Calculated properties

Q: What does HSE06 give for TiKO3 (space group #12)?
A: The Ti–neighbour distance averaged over the 6 closest atoms is 1.992 Å.